{"compound": "lithium niobite", "space_group": "R3m", "method": "DFT-r2SCAN", "bulk over shear modulus": 1.95, "longitudinal sound speed [km/s]": 6.93, "transverse sound speed [km/s]": 3.83, "mean sound speed [km/s]": 4.26, "Debye temperature [K]": 597, "minimum lattice thermal conductivity [W/(m K)]": 1.8}
{"compound": "Y2MgGa3", "space_group": "Fmmm", "method": "DFT-r2SCAN", "electrons per atom (filled shells, Y 4d)": 2.3, "band centre from the Fermi level (filled shells, Y 4d) [eV]": -1.92, "electrons per atom (filled shells, Ga 4s)": 1.1, "band centre from the Fermi level (filled shells, Ga 4s) [eV]": -6.76, "electrons per atom (filled shells, Ga 4p)": 2.5, "band centre from the Fermi level (filled shells, Ga 4p) [eV]": -2.55}